Simulation summary

[PBE0-D3(BJ)//ωB97X-D3(BJ)] reaction AsH(OH)(g) + e⁻ → AsH⁻(g) + OH(g) (remark: not checked against measurements): minimum energy thermochemically required for the reaction at 0 K = 2.19 eV
[B2GP-PLYP-D3(BJ)//ωB97X-D3(BJ)] the gas-phase dissociative electron attachment e⁻ + SnH2Cl2 → SnH2Cl⁻ + Cl (remark: not checked against measurements): minimum energy thermochemically required for the reaction at 0 K = 1.32 eV
[ωB97M-V//ωB97X-D3(BJ)] gas-phase EI fragmentation PbCl3 + e⁻ → [PbCl2]⁺ + Cl + 2e⁻ (remark: not checked against measurements): minimum energy thermochemically required for the reaction at 0 K = 11.06 eV
[r²SCAN-D4//ωB97X-D3(BJ)] the gas-phase dissociative ionization e⁻ + HfI(NMe2)2 → Hf(NMe2)2 + I⁺ + 2 e⁻ (remark: not checked against measurements; includes a large, rough spin-orbit shift): minimum energy thermochemically required for the reaction at 0 K = 14.50 eV
[B2GP-PLYP-D3(BJ)//ωB97X-D3(BJ)] gas-phase ion-pair formation e⁻ + Hf(SiH3)(OMe)3 → Hf(SiH3)(OMe)2⁺ + OCH3⁻ + e⁻ (remark: not checked against measurements): minimum energy thermochemically required for the reaction at 0 K = 10.01 eV
[PBE0-D3(BJ)//ωB97X-D3(BJ)] the gas-phase dissociative ionization e⁻ + tmeda → (CH3)2NCHCH2N(CH3)2⁺ + H + 2 e⁻, parent molecule: tetramethylethylenediamine: minimum energy thermochemically required for the reaction at 0 K = 8.78 eV
[ωB97M-V//ωB97X-D3(BJ)] gas-phase ion-pair formation e⁻ + TiCp(OMe)2 → Ti(OMe)2⁺ + Cp⁻ + e⁻ (remark: not checked against measurements): minimum energy thermochemically required for the reaction at 0 K = 8.59 eV
[B2GP-PLYP-D3(BJ)//ωB97X-D3(BJ)] F-loss channel forming CF3⁻ in DEA to gaseous CF4 (remark: not checked against measurements): minimum energy thermochemically required for the reaction at 0 K = 3.77 eV
[PBE0-D3(BJ)//ωB97X-D3(BJ)] gas-phase dissociative electron attachment e⁻ + GaCl3(OMe2) → GaCl2(OMe2)⁻ (as loosely held pieces) + Cl (remark: not checked against measurements): minimum energy thermochemically required for the reaction at 0 K = 1.79 eV
[PBE0-D3(BJ)//ωB97X-D3(BJ)] the gas-phase dissociative ionization e⁻ + SnH(OH)3 → Sn(OH)3 + H⁺ + 2 e⁻ (remark: not checked against measurements): minimum energy thermochemically required for the reaction at 0 K = 16.53 eV
[B2GP-PLYP-D3(BJ)//ωB97X-D3(BJ)] F-loss channel forming MoOF⁻ in DEA to gaseous MoOF2 (remark: not checked against measurements): minimum energy thermochemically required for the reaction at 0 K = 4.26 eV
[PBE0-D3(BJ)//ωB97X-D3(BJ)] gas-phase dissociative ionization e⁻ + Rh(Me-amd)(CO) → Rh(Me-amd)⁺ + CO + 2 e⁻, Me-amd: N,N'-dimethylacetamidinato (remark: not checked against measurements): minimum energy thermochemically required for the reaction at 0 K = 8.69 eV